First-principles data

| compound | symmetry | case | functional | remark | result |
|---|---|---|---|---|---|
| InLi3 | No. 139 | neutral lithium monovacancy (V_Li) (site 1 of 2), 32-atom cell | r2SCAN | - | average outward displacement of the defect's nearest neighbors -0.058 Å; largest atomic shift in the host crystal 0.136 Å |
| NbZrTi2Si8 | No. 8 | - | r2SCAN+rVV10 | - | DOS near EF (about ±0.4 eV) 0.321 states/eV per atom |
| ZrPCl | No. 156 | oxygen at the chlorine position (O_Cl), under +2.4% of biaxial strain in the (0001) plane, 1 in 9 | PBE+D3(BJ) | - | computed largest gap near EF 1.561 eV; computed energy of the lowest unoccupied state relative to the highest occupied state 0.000 eV |
| FeMnGe4 | - | thin (100)-oriented layer, about 9 Å thick, with Si for the outermost Ge | PBE | - | magnetization M 0.51 Bohr magnetons per atom |
| Cu2Pt3Co | No. 156 | - | optB88-vdW | doubtful: it includes the strain energy of another functional's geometry | formation energy -0.02 eV per atom |
| As4Te3Se3 | - | sheet | PBEsol | - | mixing enthalpy ΔH_mix with respect to As2Se3 and As2Te3 in the same 2D structure 6.820 meV atom⁻¹ |
| SbPO4 | P21/m | - | SevenNet-0+D3(BJ) (machine-learned potential) | - | cell volume per atom 13.5 Å³/atom |
| PtIrGe2 | No. 31 | (100)-oriented surface, 9.1 Å film | PET-MAD-S 1.6 (machine-learned potential) | - | surface energy 1.53 J/m2 |